Calculated properties

Calculations on the (110) surface of IrCo3 (Cmc21) (4.4 Å film) with DFT-PBE yield a calculated bandgap of 0.0 eV.